| Compound | Symmetry | System | Theory | Result |
|---|---|---|---|---|
| Hg2GeO4 | Fddd, #70 | at T = 600 K | r²SCAN+rVV10 | frequency below which heat is carried in 100 nm grains (50%) 47 cm-1; frequency below which heat is carried in 100 nm grains (90%) 179 cm-1 |
| Zn2GeSiN4 | P2_1, #4 | electrons in the conduction band | r²SCAN + SOC | Seebeck coefficient at 900 K (doping 1e+18 per cm³) -472 μV/K; Seebeck coefficient at 900 K (doping 1e+19 per cm³) -277 μV/K; Seebeck coefficient at 900 K (doping 1e+20 per cm³) -111 μV/K |
| TaTi3C4 | Cmmm, #65 | - | r2SCAN | percent change of axes for 1 percent of volume (a) 0.33; percent change of axes for 1 percent of volume (b) 0.34; percent change of axes for 1 percent of volume (c) 0.33 |
| tetragonal yttrium oxyfluoride | P4/nmm, #129 | electrons in the conduction band | HSE06 + SOC | Seebeck coefficient at 900 K (doping 1e+18 per cm³) -559 μV/K; Seebeck coefficient at 900 K (doping 1e+19 per cm³) -362 μV/K; Seebeck coefficient at 900 K (doping 1e+20 per cm³) -176 μV/K |
| Ba3In2P4O16 | P2_1/c, #14 | - | r2SCAN | rms displacement at 298 K (Ba, a) 0.099 Å; rms displacement at 298 K (Ba, b) 0.104 Å; rms displacement at 298 K (Ba, c) 0.095 Å; rms displacement at 298 K (In, a) 0.076 Å; rms displacement at 298 K (In, b) 0.072 Å; rms displacement at 298 K (In, c) 0.074 Å |
| Ga2Sr3As4 | C2/c, #15 | holes in the valence band | HSE06 + SOC | Seebeck coefficient at 600 K (doping 1e+18 per cm³) 456 μV/K; Seebeck coefficient at 600 K (doping 1e+19 per cm³) 264 μV/K; Seebeck coefficient at 600 K (doping 1e+20 per cm³) 109 μV/K |
| MoMgCa2O6 | P2_1/c, #14 | electrons in the conduction band | r²SCAN + SOC | Seebeck coefficient at 900 K (doping 1e+18 per cm³) -808 μV/K; Seebeck coefficient at 900 K (doping 1e+19 per cm³) -610 μV/K; Seebeck coefficient at 900 K (doping 1e+20 per cm³) -412 μV/K; Seebeck coefficient at 900 K (doping 1e+21 per cm³) -219 μV/K |
| ZnCdTeSe | Cc, #9 | holes in the valence band | HSE06 + SOC | highest power factor over relaxation time (300 K) 5.5 ×10¹⁰ W/(m K² s); highest power factor over relaxation time (600 K) 18 ×10¹⁰ W/(m K² s); highest power factor over relaxation time (900 K) 33 ×10¹⁰ W/(m K² s) |
| LSO (LSO) | - | holes in the valence band | r²SCAN + SOC | Seebeck coefficient at 300 K (doping 1e+18 per cm³) 741 μV/K; Seebeck coefficient at 300 K (doping 1e+19 per cm³) 542 μV/K; Seebeck coefficient at 300 K (doping 1e+20 per cm³) 343 μV/K; Seebeck coefficient at 300 K (doping 1e+21 per cm³) 134 μV/K |
| Au2ZnF8 | P2_1/c, #14 | at T = 300 K | r2SCAN | lattice thermal conductivity 1.3 W/(m K); isotopically pure lattice thermal conductivity 1.3 W/(m K); lattice thermal conductivity in 100 nm grains 1.1 W/(m K); lattice thermal diffusivity 0.53 mm²/s; isochoric heat capacity 2.48 MJ/(m³ K); heat capacity weighted anharmonic linewidth percent of frequency 4.6 |
| Ga2GeSe | I-42d, #122 | - | r2SCAN | vibrational free energy (50 K) 30 meV/atom; vibrational free energy (100 K) 25 meV/atom; vibrational free energy (200 K) 5 meV/atom; vibrational free energy (298 K) -26 meV/atom; vibrational free energy (600 K) -165 meV/atom; vibrational free energy (1000 K) -409 meV/atom |
| Zn2TeS | P-4m2 | at 300 K | r2SCAN | frequency below which heat is carried (50%) 43 cm-1; frequency below which heat is carried (90%) 67 cm-1 |